First-principles data

At the ωB97X-D3(BJ) level, RuCl4 + SiH2I2 → RuCl3I + SiH2ClI (gas-phase ligand exchange) (remark: a ground state's spin is unsure) shows an activation entropy at 298 K and 1 bar (from separated reactants, singlet path) of -176.8 J/(mol K) and a zero-point contribution to the activation enthalpy (from separated reactants, singlet path) of 3.3 kJ/mol.

According to ωB97X-D3(BJ), the protonolysis reaction GeClF3(g) + HF(g) → GeF4(g) + HCl(g) has an activation entropy at 298 K and 1 bar (from separated reactants, singlet path) of -139.1 J/(mol K) and a zero-point contribution to the activation enthalpy (from separated reactants, singlet path) of -2.4 kJ/mol.

According to ωB97X-D3(BJ), the gas-phase reaction MoO2(acac)2 + SiH3NHSiH3 → MoO(N(SiH3)2)(acac)2(OH) (second reactant: a molecular model of an imide bridge; surface modeled: silicon nitride; acac: acetylacetonate) has an activation entropy at 298 K and 1 bar (from separated reactants, singlet path) of -208.7 J/(mol K) and a zero-point contribution to the activation enthalpy (from separated reactants, singlet path) of -3.7 kJ/mol.

According to ωB97X-D3(BJ), the protonolysis reaction Sn(CH3O)2(CH3)2(g) + CH3OH(g) → Sn(CH3O)3(CH3)(g) + CH4(g) has an activation entropy at 298 K and 1 bar (from separated reactants, singlet path) of -179.7 J/(mol K) and a zero-point contribution to the activation enthalpy (from separated reactants, singlet path) of -5.6 kJ/mol.